First-principles data

1. TiMoS$_{4}$ in P-6m2, hexagonal, neutral point defect V$_{\mathrm{S}}$ (next to 3 Ti), 24-atom supercell: LDA (remark: doubtful) density of states within about 0.4 eV of the Fermi level 0.264 states/eV per atom
2. LaYAl$_{6}$ in P-6m2, hexagonal, neutral point defect Al$_{\mathrm{i}}$, 48-atom supercell: RPBE density of states within about 0.4 eV of the Fermi level 0.309 states/eV per atom
3. VP, (10-10) film, about 8 Å thick, with S for the outermost P: PBE (remark: doubtful) net moment 0.35 μB per atom
4. ordered Cd$_{0.5}$Zn$_{0.5}$S$_{0.5}$Se$_{0.5}$ in R3m, rhombohedral, (11-20) slab, t$_{film}$ = 10.0 Å: Stillinger-Weber (force field) surface energy 0.85 J/m²